Computed values

Within DFT-r2SCAN, hexagonal Be2Mn [P63/mmc] is found to have a net spin moment of 0.00 μ_B/atom. Within DFT-r2SCAN, LaCuZrN2 [P21/m] is found to have a net spin moment of 0.00 μ_B/atom. Within DFT-r2SCAN, orthorhombic CoBi2O4 [Fddd] is found to have a net spin moment of 0.00 μ_B/atom. Within DFT-HSE06, orthorhombic ordered Cd0.5Zn0.5S [Pmc21] is found to have a net spin moment of 0.00 μ_B/atom.